Computed values

NbFe4Rh (F-43m), spins parallel by DFT-LDA → magnetic moment per atom 0.99 μB/atom
β1-Cu3Al (Fm-3m), +0.5% uniaxial strain along [111] by DFT (PBEsol) → density of states within about 0.2 eV of the Fermi energy 0.267 states/eV per atom, Fermi-surface average of vF 11.78 10⁵ m/s, strain energy 0.228 meV atom⁻¹, σ (uniaxial, tension positive) 1.348 GPa